| Formula | Space group | System | Functional | Remark | Change in the relaxed work of separation per Be atom (its segregation energy from the crystal to the new surface, negative if it embrittles) [eV] | Relative change in the relaxed work of separation (from the pure crystal's) [%] |
|---|---|---|---|---|---|---|
| Cu | Fm-3m | cleavage through a sheet of Be on Cu sites in the (100) plane, 3.92 Be per nm² or 1 per 4 primitive cells of the plane, neutral cell, cut between atomic planes 1.79 Å apart | RPBE on rescaled r2SCAN geometries | the same calculation in r2SCAN missed its lab check | 0.16 | 3.7 |